First-principles data

Formula & Space group & Case & Theory & Average in-plane stress (σ$_{xx}$ + σ$_{yy}$)/2 (tensile > 0) [GPa] \\
\hline
tetragonal In$_{8}$As$_{7}$Sb & P$\bar{4}$m2 & +3.6% (001) biaxial strain & GAM & 1.974 \\